Au4Cd (space group I4/m) was studied in r2SCAN, harmonic, where its one-dimensional root-mean-square displacement of gold at 298 K from r2SCAN equals 0.112 Å.